Calculated properties

PBEsol gives a substitutional silicon impurity at the nitrogen site (SiN) in GaInNSb [Pmn21, no. 31] (on 1 of 8 sublattice sites) a density of states within about 0.4 eV of the Fermi level of 0.135 states/eV per atom. optB86b-vdW predicts that neutral iridium on the magnesium site (IrMg) (next to 3 Ir and 5 Rh) in IrMg4Rh3 [R-3m, no. 166] (supercell size: 32 atoms) has a density of states within about 0.4 eV of the Fermi level of 0.719 states/eV per atom. r2SCAN-L predicts that a substitutional boron impurity at the carbon site (BC) (site 4 of 4) in C7Hf2Ta5 [R-3m, no. 166] (B doping level: 4.76%) has a density of states within about 0.4 eV of the Fermi level of 0.276 states/eV per atom. r2SCAN predicts that a substitutional copper impurity at the palladium site (CuPd) (5-fold site) in LaPPd2Sb [Cmme, no. 67] (on 1 of 12 sublattice sites) has a density of states within about 0.4 eV of the Fermi level of 0.384 states/eV per atom. PBEsol gives a substitutional gallium impurity at the tin site (GaSn) (site 2 of 3) in La2MgSn8 [Cmmm, no. 65] (on 1 of 24 sublattice sites) a density of states within about 0.4 eV of the Fermi level of 0.542 states/eV per atom. WC gives a substitutional calcium impurity at the yttrium site (CaY) (site 2 of 2) in AsPtY [P63/mmc, no. 194] (Ca doping level: 25%) a density of states within about 0.4 eV of the Fermi level of 0.342 states/eV per atom. HSE12s gives neutral selenium on the platinum site (SePt) in PtSe2TaTe2 [P-3m1, no. 164] (supercell size: 24 atoms) a density of states within about 0.4 eV of the Fermi level of 0.296 states/eV per atom. rev-vdW-DF2 predicts that beta-dichromium nitride [P-31m, no. 162] has a density of states within about 0.4 eV of the Fermi level of 1.089 states/eV per atom. HSE06 predicts that the neutral scandium vacancy (VSc) in Pt9Sc2Ti [P4/mmm, no. 123] (supercell size: 24 atoms) has a density of states within about 0.4 eV of the Fermi level of 0.572 states/eV per atom. r2SCAN-L gives Zr substituting for La (next to 3 Rh) in La8Rh3Co [R-3m] (1 in 16) a density of states within about 0.4 eV of the Fermi level of 1.039 states/eV per atom. r2SCAN+rVV10 gives FeSi-type AlPt a density of states within about 0.4 eV of the Fermi level of 0.217 states/eV per atom. r2SCAN gives a neutral Pt vacancy (site 1 of 4) in YPt9Ga2 [P4/mmm] (24-atom cell) a density of states within about 0.4 eV of the Fermi level of 0.536 states/eV per atom. r2SCAN gives Au3Bi2Mg8 [Cmmm, no. 65] a density of states within about 0.4 eV of the Fermi level of 0.254 states/eV per atom. HISS gives the neutral strontium vacancy (VSr) in AsCu4Sb3Sr2 [P-4m2, no. 115] (supercell size: 30 atoms) a density of states within about 0.4 eV of the Fermi level of 0.280 states/eV per atom. HSE06 gives Sr5As3 [P63/mcm] a density of states within about 0.4 eV of the Fermi level of 0.203 states/eV per atom. HSE12s predicts that PbPd2Sc2 [P4/mbm, no. 127] has a density of states within about 0.4 eV of the Fermi level of 0.449 states/eV per atom. BEEF-vdW predicts that Zr2CoRuSi2 [C2/m] has a density of states within about 0.4 eV of the Fermi level of 0.584 states/eV per atom. HSE12 predicts that a substitutional iron impurity at the cobalt site (FeCo) (next to 4 Ge and 4 Si) in Co2Ge3Ni2Si5 [Cm, no. 8] (Fe doping level: 25%) has a density of states within about 0.4 eV of the Fermi level of 0.186 states/eV per atom. r2SCAN+SOC predicts that In5SnSe6 [Cm] (far pair) (remark: doubtful: the average over energy may be far from the value at the Fermi level itself, and can even change the other way) has a density of states within about 0.4 eV of the Fermi level of 0.145 states/eV per atom. PBEsol predicts that neutral boron at an interstitial site (B_i) in InNTi2 [R3m, no. 160] (supercell size: 28 atoms) has a density of states within about 0.4 eV of the Fermi level of 0.521 states/eV per atom. LDA gives a substitutional cadmium impurity at the zinc site (CdZn) (site 1 of 3) in CaZn11 [I41/amd, no. 141] (on 1 of 22 sublattice sites) a density of states within about 0.4 eV of the Fermi level of 0.199 states/eV per atom. HSE06 predicts that the neutral magnesium self-interstitial (Mg_i) in AgMg4SrZn2 [R-3m, no. 166] (supercell size: 32 atoms) has a density of states within about 0.4 eV of the Fermi level of 0.353 states/eV per atom. r2SCAN+SOC gives a substitutional cadmium impurity at the palladium site (CdPd) (site 3 of 5) in InPd12Zr3 [P4/mmm, no. 123] (on 1 of 24 sublattice sites) (remark: doubtful: the average over energy may be far from the value at the Fermi level itself, and can even change the other way) a density of states within about 0.4 eV of the Fermi level of 0.344 states/eV per atom. r2SCAN predicts that Al4GaPt [P4/mmm, no. 123] has a density of states within about 0.4 eV of the Fermi level of 0.251 states/eV per atom. HSE03 gives a substitutional thallium impurity at the aluminum site (TlAl) in AlRhY4 [F-43m, no. 216] (on 1 of 4 sublattice sites) a density of states within about 0.4 eV of the Fermi level of 0.678 states/eV per atom. HSEsol gives a neutral Ar interstitial in CaMgIn [P31m] (27-atom cell) a density of states within about 0.4 eV of the Fermi level of 0.403 states/eV per atom. HSE06 gives Al2Cu9Sc [C2/m, no. 12] a density of states within about 0.4 eV of the Fermi level of 0.377 states/eV per atom. HSEsol gives La2YGaN [P4/mmm] a density of states within about 0.4 eV of the Fermi level of 0.377 states/eV per atom. HSE06 predicts that the neutral aluminum vacancy (VAl) (site 3 of 4) in Al8Cu4Zr [Immm, no. 71] (supercell size: 26 atoms) has a density of states within about 0.4 eV of the Fermi level of 0.227 states/eV per atom. HSE06 predicts that a substitutional cobalt impurity at the platinum site (CoPt) (site 4 of 5) in Cu3Pt5 [P1, no. 1] (on 1 of 15 sublattice sites) has a density of states within about 0.4 eV of the Fermi level of 0.488 states/eV per atom, a spin polarisation near the Fermi level of -7.80 %, a net spin moment of the cell of 4.307 μB and a largest spin moment on one atom of 2.523 μB. HSE06 predicts that a substitutional aluminum impurity at the silicon site (AlSi) (4-fold site) in Au4Ba2MgSi3 [P-4m2, no. 115] (on 1 of 12 sublattice sites) has a density of states within about 0.4 eV of the Fermi level of 0.344 states/eV per atom. r2SCAN+SOC predicts that a substitutional bismuth impurity at the germanium site (BiGe) (site 1 of 5) in C3Ge5Si5Sn3 [Pm, no. 6] (on 1 of 10 sublattice sites) has a density of states within about 0.4 eV of the Fermi level of 0.136 states/eV per atom.